DFT results

Compound & Symmetry & Theory & Remark & Result \\
\hline
CuNb & Pmmn, no. 59 & PET-MAD-S 1.6 (machine-learned potential) & doubtful: it relaxed to a cell whose proportions differ from the given one's by over 8% & Hill shear modulus 40.10 GPa; Young's modulus E in the Hill approximation 110.8 GPa; VRH Poisson's ratio 0.381; longitudinal sound speed in the polycrystalline material 4.943 km/s; polycrystalline shear wave velocity 2.166 km/s; θD from elastic constants 293.9 K \\
BeCd4Te5 & I-4 & PET-OMat-S (machine-learned potential) & - & Hill shear modulus 16.54 GPa; Young's modulus E in the Hill approximation 43.36 GPa; C11 55.93 GPa; C12 26.71 GPa; C13 31.39 GPa; C33 53.81 GPa \\